crystal  system  theory  remark  ⁶⁷Zn HFC tensor eigenvalue of least magnitude [MHz]  ⁶⁷Zn principal hyperfine coupling constant (intermediate in magnitude) [MHz]  ⁶⁷Zn HFC tensor eigenvalue of greatest magnitude [MHz]
wurtzite ZnO  Pd<sub>Zn</sub> defect, charge +1, spin 3/2, about C3v symmetry, nucleus: Zn with 4 O at 1.95 to 2.01 Å, 3.3 Å from the atom with the most spin, mean of 6 alike  HSE06 hybrid DFT  the isotropic part lacks core polarization  -1.46  -1.80  -2.58